Calculated properties

amorphous InGaZnO4 of low density (4.75 g/cm³), Zn atom (bonded to 4 O at 1.92 to 2.07 Å), defect-free, quenched sample 4; r²SCAN (remark: such values missed their lab check; a learned potential made the glass); quadrupole coupling C_Q of ⁶⁷Zn 33.1 MHz; field-gradient asymmetry η 0.68